DFT results

With RPBE//rev-vdW-DF2, we obtain for the reaction Ru(acac)2* + O* → Ru(CH3C(O)CHC(CH2)O)(acac)* + OH* on Ru(10-15) (acac: acetylacetonate) (remark: the barrier may be too low, as DFT didn't follow the whole path) an activation barrier from the separately adsorbed reactants of 1.67 eV.
Calculations on an O atom (bonded to 2 In and 1 Ga at 1.88 to 2.06 Å) in amorphous In-Ga-Zn oxide (In:Ga:Zn = 2:2:1) (defect-free, quenched sample 5) with HSE06 on r2SCAN geometries (remark: such values missed their lab check; a learned potential made the glass) yield a quadrupole coupling C_Q of ¹⁷O of 5.88 MHz.
Calculations on wurtzite Ga0.75Sc0.25N with 8.33% Gd on the cation sublattice (σ = 0, single SQS configuration, Ga32Sc12Gd4N48) with r2SCAN+rVV10 yield a mean Bader charge of Ga of 1.64 e, a mean Bader charge of Gd of 1.88 e, a mean Bader charge of Sc of 1.89 e and a mean Bader charge of N of -1.72 e.
With hybrid DFT (HSE06), we obtain for an oxygen vacancy in a stack of (001)-oriented monoclinic HfO2 between two Ti3AlC(001) electrodes (within the monoclinic HfO2 layer, d = 4.9 Å from the electrode's outermost plane, interface 1, 3 Hf neighbours, 7.5×10¹³ cm^-2) (remark: one site in one model; includes a false magnetism of the electrode; not checked against measurements) a formation energy at the electrode's Fermi level (against O2 molecules) of 6.51 eV, a scavenging energy to move this site's O into the electrode (negative if favourable) (between the electrode's inner atoms) of 2.52 eV, a scavenging energy to move this site's O into the electrode (negative if favourable) (in a vacancy of C that the electrode already has) of 1.24 eV and an energy to move this site's O to the nearer interface (negative if favourable) of 1.15 eV.
With B2GP-PLYP-D3(BJ)//ωB97X-D3(BJ), we obtain for the gas-phase dissociative electron attachment e⁻ + SiMe(OH) → Si(OH)⁻ + CH3 (remark: not checked against measurements) a thermochemical threshold energy at 0 K of 2.73 eV.
With PBEsol on r2SCAN+rVV10 geometries, we obtain for a (110) superlattice of rutile TiO2 and HfO2 (2 and 1 cation planes in turn, stress-free, space group P-1, the ideal rutile cell's axes a ≤ b) (remark: this method missed its lab check; the rutile cell can't hold a distortion that may lower it) an optical permittivity along a of 5.83, an optical permittivity along b of 5.78 and an optical permittivity along c of 6.96.
With a collision-limit estimate on ωB97M(2)//PBE0-D3(BJ) with Lindemann falloff, we obtain for the gas-phase reaction MoOCl2 → MoOCl + Cl (remark: not checked against measurements) a log10 of an upper bound on the rate constant in s⁻¹ (300 °C, in 100 Pa of N2) of -25.3.
Calculations on an In atom (bonded to 4 O; 3.07 Å from the defect) at an O vacancy holding one H (charge +1; as H on metal; the missing O was bonded to 2 In, 1 Ga and 1 Zn; nearest metals Ga at 1.8 Å, Zn at 2.0 Å, In at 2.5 Å, In at 3.1 Å and In at 3.7 Å) in amorphous InGaZnO4 of low density (5.24 g/cm³) with LAK on r2SCAN geometries (remark: such values missed their lab check, which had only other elements; a learned potential made the glass) yield a quadrupole coupling C_Q of ¹¹⁵In of -175 MHz.
With RPBE//rev-vdW-DF2, we obtain for SiI on Ni/Si-terminated NiSi(111) (remark: the same calculation in rev-vdW-DF2 missed its lab check) a formation energy (against SiH4(g), HI(g) and H2(g)) of -1.47 eV.
With DFT (LDA), we obtain for a 5-layer stack of WSe2 in AbA CaC AcA CaC AcA stacking (bottom-up stacking notation, uppercase anions) (remark: not checked against measurements) a lattice constant (fixed at the lone layer's) of 3.252 Å, an electrostatic potential step (vacuum above minus below) of 66.2 mV and an out-of-plane 2D polarization (positive upward) of 0.586 pC/m.
With r2SCAN+rVV10, we obtain for orthorhombic (oIII, Pca2_1) HfO2 with 4.69% of its oxygen sites left vacant without charge compensation (unclamped Hf32O61 supercell, homogeneous polarization inversion that interconverts the polar and nonpolar layers) (remark: this method missed its lab check; real films switch at far lower fields) an intrinsic coercive field from the path's steepest slope (forward) of 18.7 MV/cm and an intrinsic coercive field from the path's steepest slope (backward) of 12.8 MV/cm.
With DFT (r2SCAN), we obtain for SiGe:In (F-43m, [In] = 1.5×10²¹ cm⁻³, 6.25% of the Si sublattice) (ordered alloy phase, periodic dopants in the neutral charge state, undoped r2SCAN lattice vectors, spin-orbit effects omitted) (remark: not checked against measurements) an energy of the conduction valley at L relative to the band edge (undoped host) of 0.421 eV.
With rev-vdW-DF2, we obtain for MoOF4 adsorbed on Mo(110) precovered with 23.2 B per nm² (1.12 nm² cell) (remark: this method missed its lab check on clean surfaces; it may split as it lands; it binds differently on the clean surface) a change in adsorption energy from the clean surface (positive if weaker) of 3.17 eV.
Calculations on the recoil ejection of H from the surface of initially clean Cu(111) with 4.6 H atoms added per nm² (hydrogen at the very top of the slab, attached through 3 H–Cu bonds, recoiling perpendicularly outward, 0 K, 0.66 nm² cell) with r2SCAN molecular dynamics (remark: not checked against measurements) yield an outward kinetic energy left to the H once it has escaped (estimated after a recoil of 2.782 eV) of 0.07 eV and an outward kinetic energy left to the H once it has escaped (estimated after a recoil of 4.083 eV) of 1.37 eV.
With HISS, we obtain for O-deficient site (V_O) with 2 H added, close to the a-Al2O3/a-In3GaZn2O8 interface (2.6 angstroms inside the In3GaZn2O8 (amorphous) from interface 1) (remark: one site in one model; the glass itself may hold the carrier; the passivant doesn't stay bonded at the defect; the defect moves or rebonds away from this site; includes a wider rearrangement of the stack; an unsure charge correction; the same calculation in HSE06 missed its lab check) a transition level above valence band of amorphous In3GaZn2O8 (+4/+2) of 2.71 eV.
With r2SCAN+rVV10, we obtain for Ti adatom on freestanding pristine 1H-WSe2 monolayer, biaxially stretched by 6% (remark: not checked against measurements; may not be converged; the highest hop lies on one face, not in the crossing; assumes that the spin changes freely) a barrier to pass through the sheet from its deepest site of 3.04 eV.
With HSE06-D3(BJ)//r2SCAN+rVV10, we obtain for the etch step *Hf + *OH + HBr(g) → *Hf-Br + H2O(g) (HBr turning OH into H2O) on amorphous HfO2 surface with an OH density of 6.7 nm⁻² (surface unit cell of 1.19 nm²) (remark: not checked against measurements; no saddle was found; one patch of a glass that a learned potential made; the barrier from the intact adsorbed state is unknown) an overall barrier (largest rise from any state to a later one, desorption included) of 0.55 eV.
With rev-vdW-DF2, we obtain for N2H4 adsorbed on Rh(111) precovered with 3.0 CH2CHCH2 per nm² (1.01 nm² cell) (remark: this method missed its lab check on clean surfaces) an adsorption energy (negative if bound) of -1.02 eV and a change in adsorption energy from the clean surface (positive if weaker) of 0.54 eV.
With CCSD(T)//ωB97X-D3(BJ), we obtain for gaseous VO(NH2)2 (name: diamidooxovanadium) (remark: not checked against measurements) a vertical electron affinity of 0.36 eV, an adiabatic electron affinity of 0.71 eV and an anion vertical detachment energy of 1.42 eV.
Calculations on an O atom (neighbours Zn at 1.98 Å (which has 4 O), Zn at 2.02 Å (4 O), Zn at 2.13 Å (4 O), In at 2.15 Å (6 O); 2.47 Å from the defect) at interstitial H (charge 0; as H on metal; nearest metals Zn at 1.7 Å, In at 2.1 Å, Zn at 2.4 Å, Zn at 2.9 Å and In at 3.0 Å) in amorphous In-Zn-O with In:Zn = 1:1 with DFT (r2SCAN) (remark: a learned potential made the glass; the structure isn't a minimum in HSE06; this form is never the stable one in HSE06) yield a net s spin on the atom (in its PAW sphere) of 0.003 electrons and a net p spin on the atom (in its PAW sphere) of 0.103 electrons.
With PBEsol on r2SCAN+rVV10 geometries, we obtain for a free-standing (001) film of 6 cation layers cut from polar orthorhombic (Pca21) HfO2 (polar axis c, 1×2 cell, with 2 × (OH⁻ added on the positive face and H⁺ added on the negative face), doped with 1 La for Hf and 1 interstitial H per 52 Å² cell, dopants in the outermost cation layer at the polarization's positive face) (remark: the same calculation in r2SCAN+rVV10 missed its lab check; includes a lasting rearrangement of the host) a segregation energy from the film's middle (negative if favorable) of -1.564 eV per La.
Calculations on a Ge dangling bond (backed by three Si) with added H near the interface of SiO2 on relaxed Si0.75Ge0.25(001) (0.6 Å into the Si0.75Ge0.25 from interface 2) with hybrid DFT (HSE06) (remark: one site in one model; a lower structure may be missing; this method missed its lab check) yield a binding energy (positive if bound) relative to interstitial H 8.6 Å into the Si0.75Ge0.25 (Fermi level at the VBM of Si0.75Ge0.25) of 2.04 eV, a binding energy (positive if bound) relative to interstitial H 8.6 Å into the Si0.75Ge0.25 (Fermi level at mid-gap of Si0.75Ge0.25) of 2.36 eV and a binding energy (positive if bound) relative to interstitial H 8.6 Å into the Si0.75Ge0.25 (Fermi level at the CBM of Si0.75Ge0.25) of 1.39 eV.
Calculations on an unsupported 8-cation-layer (011) slab cleaved from ferroelectric o-ZrO2 (Pca21) (polarization along c, HCl adsorbed on both sides, 3 per side per 38 Å² surface cell) with r2SCAN+rVV10 (remark: not checked against measurements) yield an energy of the crystal that it was cut from relative to the bulk monoclinic (P21/c) phase of 34.8 meV per cation.
Calculations on a Ga atom (bonded to 5 O; 3.93 Å from the defect) at an O vacancy holding one H (charge +1; as H on metal; the missing O was bonded to 1 Ga and 3 Zn; nearest metals Ga at 1.7 Å, Zn at 2.1 Å, Zn at 2.1 Å, Zn at 2.3 Å and Ga at 3.0 Å) in a-In–Ga–Zn–O with cation ratio In:Ga:Zn = 1:3:2 with DFT (r2SCAN) (remark: not checked against measurements; a learned potential made the glass; without the cell's charged background, about 0.2 eV higher per unit of positive charge; with the core hole its sign may differ) yield an initial-state Ga 1s binding-energy shift (relative to its element's mean in the defect-free film) of 0.01 eV and an initial-state Ga 1s binding-energy shift (relative to the same atom without the defect) of 0.08 eV.